Calculated properties

DD-PBE0 on HSE06 geometries run on 4H-SiC (P63mc), Cr on Si's site, 4H polytype, charge -2, spin 2, on the quasi-cubic site of Si, about C3v symmetry, nucleus: Si with 4 C at 1.83 to 1.92 Å, 3.09 Å from the atom with the most spin, mean of 3 alike finished: net spin on the atom (in its Voronoi cell) = 0.033 electrons